r²SCAN run on ZnBe2S3 (Fdd2) finished: shear modulus G = 55 GPa, E-modulus = 137 GPa
r²SCAN run on EuMnO3 (Pnma) finished: shear modulus G = 83 GPa, E-modulus = 216 GPa
r²SCAN run on Sr5Si2N6 (C2/c) finished: shear modulus G = 42 GPa, E-modulus = 108 GPa
r²SCAN run on Ni4Pt5 (I4/mmm) finished: shear modulus G = 91 GPa, E-modulus = 241 GPa